First-principles data

We ran r²SCAN+rVV10 shifted to the HSE06 gap on rhombohedral Ce₃Cs₄LaS₈ (R3̄m, #166) and found that its static index of refraction (electronic only) is 2.00, its ε_inf is 4.02, its n(589 nm) is 2.06, its long-wavelength refractive-index anisotropy is 0.068, its 589 nm birefringence is 0.080 and its Vd is 23. When monoclinic C₈H₈BF₂LiN₂O₄ (P2₁/m, #11) is calculated with r²SCAN+rVV10 shifted to the HSE06 gap, the static index of refraction (electronic only) is 1.55, the ε_inf is 2.41, the n(589 nm) is 1.57, the long-wavelength refractive-index anisotropy is 0.211, the 589 nm birefringence is 0.223 and the Vd is 60. We ran r²SCAN shifted to the HSE06 gap + SOC on tetragonal BiCa₄OP (I4mm, #107) and found that its static index of refraction (electronic only) is 2.73, its ε_inf is 7.44, its n(589 nm) is 3.16, its long-wavelength refractive-index anisotropy is 0.072, its 589 nm birefringence is 0.140 and its direct absorption onset at α = 1 μm⁻¹ is 1.50 eV. When Na2SrCeS4 (P2/m) is calculated with r²SCAN shifted to the HSE06 gap, the static index of refraction (electronic only) is 2.24, the ε_inf is 5.02, the n(589 nm) is 2.47, the long-wavelength refractive-index anisotropy is 0.204, the 589 nm birefringence is 0.305 and the direct absorption onset at α = 1 μm⁻¹ is 2.39 eV.